Within DFT (r2SCAN), tetragonal SnCo2Ti2Se (space group P-4m2) is found to have a total magnetic moment per atom of 0.0 μ_B/atom.
Within r2SCAN+rVV10, SrCu2Se6 (space group Pnnm) is found to have a width of the spectral range with hyperbolic behavior of 0.53 eV, a CIELAB chroma of 5, a perceptual lightness L* of 58, a red–green coordinate a* of 5, a CIE 1976 colour parameter b* of -1 and a minimum principal-axis plasma energy ħω_p,min of 0.66 eV.
triclinic La4O7Se3 (space group P-1) was studied in DFT (r2SCAN), where its crystal density equals 5.80 g cm⁻³, its energy above the convex hull of competing phases equals 46 meV atom⁻¹ and its energy of cohesion equals 5.84 eV/atom.
Within DFT (r2SCAN), tetragonal Fe2MoSi5 (space group P-4n2) is found to have a largest atom-resolved magnetic moment of 0.99 Bohr magnetons and a saturation magnetization of 0.00 T.
cubic IrMgSrBaO6 (space group F-43m) was studied in DFT (r2SCAN), where its E_form equals -2.3 eV/atom.
monoclinic Sn5BaS6 (space group P21) (temperature: 600, bands: hse06, carriers: holes, doping: 19) was studied in perturbation theory (r2SCAN), where its ε∞ (AMSET input) equals 10.5.
Cu4Hf3O8 (space group R-3m) was studied in r2SCAN+U, where its E_form equals -2.4 eV/atom.
monoclinic CuLaO3 (space group C2/m) was studied in r2SCAN+U, where its E_form equals -2.1 eV/atom.
orthorhombic TiPbO3 (space group Cmcm) was studied in hybrid DFT (HSE06), where its computed bandgap energy equals 3.1 eV.
monoclinic Pt4Mn6NiMg4Sr5O30 (space group C2/m) was studied in DFT (r2SCAN), where its atomic volume equals 13 Å3/atom.
Within hybrid DFT (HSE06), tetragonal BiZnSb (space group P41212) is found to have a computed smallest direct band-gap energy Eg,dir of 0.74 eV.
Within DFT (r2SCAN), monoclinic RuMgSe4 (space group P21/c) is found to have an atomic volume of 20 Å3/atom.